Computed values

formula, space group, case, method, remark, result
beta-gallium oxide, -, "substitutional beryllium impurity at the gallium site, charge 0, spin 1/2, on the Ga site with 4 O at a mean 1.84 Å, about Cs symmetry, nucleus: Ga with 6 O at 1.92 to 2.09 Å, 2.09 Å from the atom with the most spin, mean of 2 alike", r²SCAN on HSE06 geometries, the isotropic part lacks core polarization; in a test radical the isotropic part was over 25% off the all-electron value, gallium-69 contact hyperfine constant -51.9 MHz; dipolar hyperfine coupling T(⁶⁹Ga) (A∥ = A_iso + 2T) -1.17 MHz
ligand redistribution W(CH3)6(g) + AlH3(g) → WH(CH3)5(g) + AlH2(CH3)(g), -, -, PW6B95-D3(BJ)//ωB97X-D3(BJ) (ωB97X-V for some structures), not checked against measurements, enthalpy of the singlet transition state for step 1 of 2 relative to the separated reactants at 298 K -25.2 kJ mol⁻¹
"fluorinated monoclinic ZrO2(001), with 7.5 bridging F per nm²", -, "recoil ejection of O from the surface, kick along the outward normal to the O atom, which has 3 O-Zr bonds to the surface and lies 1.75 Å below the highest atom, 1.07 nm² cell at 0 K, one trajectory after a recoil of 12.27 eV", r²SCAN molecular dynamics, -, backward pull on the O atom 43.21 fs into the trajectory 1.68 eV/Å; backward pull on the O atom 55.35 fs into the trajectory 0.98 eV/Å; backward pull on the O atom 67.43 fs into the trajectory 0.61 eV/Å; backward pull on the O atom 84.11 fs into the trajectory 0.34 eV/Å
amorphous InGaZnO4 (cooled at 3 K/ps), -, "Zn atom (bonded to 4 O; 3.25 Å from the defect) at an O vacancy holding one H (charge -1; as H on metal; the missing O was bonded to 1 In, 1 Ga and 1 Zn; nearest metals Ga at 1.6 Å, In at 1.9 Å, Zn at 1.9 Å, Ga at 3.2 Å and In at 3.5 Å)", HSE06 on r²SCAN geometries, "such values missed their lab check; a learned potential made the glass; metals trap two of the electrons, and in HSE06 such forms are almost never as stable as charge +1; includes a lasting rearrangement of the glass; the sign means little, as η is near 1", ⁶⁷Zn NQCC (C_Q) 21.1 MHz
amorphous InGaZnO_x (In/Ga/Zn molar ratio 1/3/2), -, "Ga atom (bonded to 5 O; to 4 O without the defect; 2.73 Å from the defect) at interstitial H (charge -1; as a hydroxyl; nearest metals Zn at 2.7 Å, Ga at 2.7 Å, Ga at 2.9 Å, In at 2.9 Å and Ga at 3.2 Å)", r²SCAN, "such values missed their lab check; a learned potential made the glass; metals trap two of the electrons, and in HSE06 such forms are almost never as stable as charge +1", NQCC C_Q for Ga-71 -9.0 MHz; EFG asymmetry parameter η 0.48
germanium (Ge), Fd-3m, "In_Ge at the perfect screw dislocation, Burgers vector 1/2⟨110⟩, line along ⟨110⟩, core structure: glide set, reconstructed with a double period, one defect per 16.1 Å of line", HSE06 on r²SCAN geometries, not checked against measurements; an electronic state is unsure, equilibrium charge state q at the dislocation core for EF = E_VBM + 48% of Eg -1 e; most stable charge state in the bulk with the Fermi level 48% of the way up the gap -1 e
amorphous InGaZnO_x (In/Ga/Zn molar ratio 4/2/3), -, "In atom (neighbours O at 2.09, 2.10, 2.11, 2.23 and 2.38 Å; nearest metal In at 3.33 Å; 7.32 Å from the defect) at an O vacancy holding one H (charge 0; as H on metal; the missing O was bonded to 3 In; nearest metals In at 2.1 Å, In at 2.2 Å, In at 2.3 Å, Ga at 3.0 Å and Zn at 3.4 Å)", HSE06 on r²SCAN geometries, not checked against measurements; a learned potential made the glass; it may ionize in a larger cell; this method's Ga and In couplings were 30 to 70% too small in two measured radicals; the isotropic part lacks core polarization; this form is never the stable one in HSE06, ¹¹⁵In hyperfine tensor average (Axx + Ayy + Azz)/3 69.0 MHz; principal value of A(¹¹⁵In) with the smallest magnitude 69.0 MHz; intermediate-magnitude principal value of the ¹¹⁵In hyperfine tensor 69.0 MHz; strongest principal hyperfine coupling to the indium-115 nucleus 70.0 MHz
gaseous AlH2(OH), -, name: dihydrido(hydroxo)aluminium, G0W0@ωB97X-D3(BJ)//ωB97X-D3(BJ), -, "IE of occupied level 1, numbered from the top with degenerate levels merged 11.4 eV"
In dangling bond (backed by two As and two O) with Si in place of the In near the interface of Al2O3 on In-terminated InAs(001), -, "1.0 Å into the InAs from interface 1, the upper cation-terminated (001) face of InAs against Al2O3", HSE, one site in one model; shallow levels aren't counted, thermodynamically stable charge state for all Fermi levels in the InAs gap 2 e
single-silanol-terminated (101) surface of α-cristobalite SiO2 with a hydroxyl density of 4.9 nm⁻², -, "etch step (*O)SiF2(CH3) + HCl(g) → *OH + SiClF2(CH3)(g) (HCl breaking the last Si-O back bond), 1.63 nm² cell", transition-state theory on rev-vdW-DF2//r²SCAN+rVV10, r2SCAN+rVV10 missed its lab check on barriers, log10 of the rate of passage through the TS in s⁻¹ per free site from the gas-phase reactant at 1 Torr and 25 °C -14.2; log10 of the rate of passage through the TS in s⁻¹ per free site from the gas-phase reactant at 1 Torr and 250 °C -7.3; log10 of the rate of passage through the TS in s⁻¹ per free site from the gas-phase reactant at 1 Torr and 600 °C -3.6; log10 of the rate constant in s⁻¹ for reaction from the adsorbed state at 25 °C -9.1; log10 of the rate constant in s⁻¹ for reaction from the adsorbed state at 250 °C -0.3; log10 of the rate constant in s⁻¹ for reaction from the adsorbed state at 600 °C 4.4
"a-HfO2, initially bare, with O swapped for 2 F at 5.0 nm⁻²", -, "recoil ejection of HfF5 from the surface, kick along the outward normal to the group HfF5 as a whole with ligands that it shared with its neighbours, which has 1 Hf-F and 4 F-Hf bonds to the surface and whose Hf lies 1.87 Å below the highest atom, 1.19 nm² cell at 0 K, one trajectory after a recoil of 13.05 eV", r²SCAN molecular dynamics, a learned potential made the glass, out-of-plane translational kinetic energy of the HfF5 group at time 17.03 fs 11.07 eV; out-of-plane translational kinetic energy of the HfF5 group at time 38.03 fs 8.35 eV; out-of-plane translational kinetic energy of the HfF5 group at time 59.03 fs 6.99 eV; out-of-plane translational kinetic energy of the HfF5 group at time 82.43 fs 6.26 eV; out-of-plane translational kinetic energy of the HfF5 group at time 106.57 fs 5.65 eV; out-of-plane translational kinetic energy of the HfF5 group at time 130.6 fs 5.22 eV
surface reaction CNH2_ads → NH2_ads + C_ads over Pt(111), -, -, rev-vdW-DF2, not checked against measurements, ΔrE for separately adsorbed species 0.79 eV
gas-phase conversion of RuH3F2 to RuH4F via protonolysis by H2 with release of HF, -, -, r²SCAN-D4//ωB97X-D3(BJ), the same calculation in ωB97M-V missed its lab check on transition metals' reaction enthalpies, reaction enthalpy ΔHr (298 K) -4.1 kJ mol⁻¹
CaF2(111), -, "reaction Ca(HCOO)* + F* → Ca vacancy + CaF(HCOO)(g) at a top Ca atom (originally bonded to 7 F), 1.52 nm² cell", rev-vdW-DF2//r²SCAN+rVV10, not checked against measurements, energy to desorb the etch product 5.38 eV
hydroxylated alpha-phase Al2O3 (0001) with 15.3 × 10¹⁴ bridging OH groups per cm², -, "surface O atom (bonded to H and 2 Al, and to Fe of the adsorbate; donating 2 H bonds to O; 0.1 Å above the adsorbate-free surface's top heavy atom) beside the adsorbed product of the step Fe(CO)5 → Fe(CO)4* + CO, coverage 0.73 per nm²", r²SCAN on r²SCAN+rVV10 geometries, "the product may have lower forms; less sure, as electrons probably drifted into a level that the hole pulls down", "final-state Bader charge of O, including the core-hole charge -0.92 e"
ditantalum nitride (Ta2N), P-3m1, -, PBEsol + non-self-consistent spin-orbit coupling on rescaled r²SCAN geometries, not checked against measurements, bulk ballistic G/A along [10-10] (T = 300 K) 0.659 ×10¹⁵ S/m²
wurtzite gallium nitride, -, "silicon-aluminum pair (Si_Ga–Al_Ga), charge +1, Cs symmetry, local vibrational mode: the 2nd highest of 9 found about its light atoms, mainly a stretch of N-Si", PBEsol at r²SCAN's lattice, further local modes may be missing; may lie within the host's longitudinal optical band, mode frequency (harmonic) 756 cm-1
AlI* on Al/Rh-terminated RhAl(110) precovered with 13.8 F*/nm², -, 1.01 nm² cell, rev-vdW-DF2, the surface itself rearranges; the layer rearranges into a lower form than its reference; an adsorbed state may be short-lived; may include a further rebuilding of the surface; the layer is metastable, "shortest interfacial Al–Rh bond, adsorbate Al to surface Rh 2.52 Å; nearest-neighbor distance from adsorbate Al to surface Al 2.75 Å; shortest interfacial I–Rh bond, adsorbate I to surface Rh 2.87 Å; internal Al-I bond length of the adsorbate 2.59 Å"
reaction ScBr3(a) + H(a) → ScBr2(a) + HBr(a) on Sc/Si-terminated (010) ScSi (axis setting c < a < b), -, -, optB88-vdW//rev-vdW-DF2, "the same calculation in rev-vdW-DF2 missed its lab check; the path's real top is probably higher; probably too high; only an estimate, as no saddle converged; the top lies below the separated reactants or products", E_act vs. separately adsorbed reactants 3.01 eV
Ga–N bond cleavage in GaF2(H2O)-NHGa(OH)2(H2O) (a cluster model of GaN) by HF together with H3O⁺ in aqueous solution, -, "3 further explicit waters, etchant at 1 mol/L, its parts already together, a path on which the metal first binds the new group", r²SCAN-D4/SMD//B3LYP-D4, "this method missed its lab check; the metal has fewer neighbors than in many solids, so may react far more easily than its film; the metal may hold too few waters; ωB97M-V's barriers on metals are below measured ones; forms with a further bridge, which can be much lower, were left out", Gibbs energy of activation at 25 °C taken as the largest increase from the reactants or any preceding minimum 61.0 kJ mol⁻¹; log10 of the reaction rate per bond in 1/s from the Eyring equation at 25 °C with the preassociated etchant complex at 1 M 2.1
the reaction Ni(dmap)2* → Ni(dmap)* + dmap* on Ni/Si-terminated NiSi(111) precovered with 3.9 I per nm², -, "1.54 nm² cell, dmap: 1-dimethylamino-2-propoxide", RPBE//rev-vdW-DF2, the clean surface was searched harder than the layer, "coverage-induced shift of the transition-state energy from its clean-surface value, both relative to the gas phase 1.79 eV"
Ge–Si bond cleavage in GeH(SiH3)(OH)-SiH3 (a cluster model of SiGe) by NH2O⁻ in aqueous solution, -, "3 further explicit waters, etchant at 1 mol/L, direct path with no adduct", ωB97M-V/C-PCM//B3LYP-D4, "this method missed its lab check; no saddle was found, so a constrained structure stands in for it", "ΔG(TS1) vs. separated reactants (Ge-O forms, Ge-Si breaks, 25 °C) 74.8 kJ mol⁻¹"
"W/o-Hf0.5Zr0.5O2/W stack in short circuit ((001)-oriented Pca2_1 film, (110)-oriented metal)", -, "8 cation planes thick, ordered alloy, bcc W strained to fit the film, abrupt single-domain model, polarization counted from cubic fluorite, with Mo in place of all the outermost cations and 1 O added for each outermost cation at its top interface, polarized away from the top interface", PBEsol on r²SCAN+rVV10 geometries, not checked against measurements; sensitive to spin, electric field across the film thickness (negative when opposing the polarisation) -0.9 MV/cm
a shorted capacitor of polar (Pca21) HfO2 (001) between Mo(110) electrodes, -, "8 cation planes thick, bcc Mo strained to fit the film, abrupt single-domain model, polarization counted from cubic fluorite, with 1/2 O removed and 1/2 N added for each outermost cation at its top interface, polarized away from the top interface", RPBE on r²SCAN+rVV10 geometries, not checked against measurements, electric field across the film thickness (negative when opposing the polarisation) 1.5 MV/cm
adlayer of iPr-amd on Al/Cu-terminated η2-CuAl(001) (axes b < c < a), -, "1.48 nm² cell, iPr-amd: N,N'-diisopropylacetamidinate", r²SCAN+rVV10//rev-vdW-DF2, "not checked against measurements; at best metastable in rev-vdW-DF2; may be far too high, as forms that rebuild the surface were set aside", "average formation energy ΔE_form per adsorbed species at 2.7 adsorbates/nm², with gaseous CH4, NH3 and H2 as references 7.31 eV"
carbon (C), Fd-3m, "magnesium-arsenic pair (Mg_C–As_C), charge +1, atom: As with 6 C at 1.86 to 2.32 Å and 1 Mg at 2.21 Å, part of the defect", HSE06 ΔSCF on r²SCAN geometries, such values missed their lab check; one k-point can split like atoms by about 0.3 eV, As 3d core-level binding energy shift relative to substitutional As on the C site in charge state +1 -0.74 eV
"short-circuited Pt/BaTiO3/Pt heterostructure (tetragonal P4mm film, all layers (001)-oriented)", -, "17 cation planes thick, ending in BaO, fcc Pt strained to fit the film, abrupt single-domain model, with Pb in place of all the outermost cations at its top interface, polarized toward the top interface", HSE06 band edges on the r²SCAN+rVV10 line-up, this method missed its lab check, n-type Schottky barrier with polarisation pointing away from the interface 1.04 eV; electron barrier height for polarization directed toward the interface 0.99 eV; hole Schottky barrier height with polarization pointing away from the interface 2.30 eV; p-type Schottky barrier with polarisation pointing towards the interface 2.35 eV
OsAl, Pm-3m, "dissolved Mn, rich limits set by the pure elements or spontaneous vacancies, ignoring other compounds", r²SCAN, this method missed its lab check; this route is in doubt, "Os-rich equilibrium activation enthalpy of diffusion via V_Os, with its most stable site as the zero of energy 4.52 eV; activation energy for Os-vacancy-mediated diffusion at equilibrium under Al-rich conditions, referenced to the most stable site 3.41 eV"
freestanding (001)-oriented monoclinic Hf0.5Zr0.5O2 (P21/c) thin film with a thickness of 6 cation layers, -, "Hf and Zr in alternate planes, 2×1 cell, bare, doped with 2 Ga for Hf and 1 O vacancy per 53 Å² cell, dopants in the outermost cation layer at the face with the lower vacuum level before doping", one-shot HSE06 on r²SCAN+rVV10 orbitals and geometries, the same calculation in r2SCAN+rVV10 missed its lab check; the doped film is only metastable with the dopants in the middle, "segregation energy per Ga atom from the film center, negative if favored -1.024 eV per Ga"
4H-silicon carbide, P6_3mc, "carbon-aluminum pair (C_i–Al_Si), 4H polytype, charge +3, Cs symmetry, local vibrational mode: the highest of 7 found about its light atoms, an asymmetric C-C-C stretch", r²SCAN, further local modes may be missing, change in harmonic wavenumber when the defect's carbon-12 atom is replaced by carbon-13 -42.6 cm-1; harmonic frequency shift on substituting ¹³C for ¹²C at a neighbouring site 1.32 Å from the defect C atom -15.2 cm-1
amorphous In-Zn oxide (In:Zn = 1:1), -, "O atom (neighbours Zn at 1.94 Å (which has 4 O), In at 2.13 Å (5 O), In at 2.24 Å (5 O), In at 2.24 Å (6 O)), defect-free, quenched sample 6", r²SCAN ΔSCF, not checked against measurements; a learned potential made the glass, O 1s core-level binding energy shift relative to the O average in the defect-free film 0.34 eV
one H atom on free-standing graphene with a divacancy whose 4 rim atoms are replaced by O, -, -, r²SCAN+rVV10, "not checked against measurements; roughly relaxed, and needn't be a minimum or a saddle", ΔE vs free atom at the neck of the widest channel 0.93 eV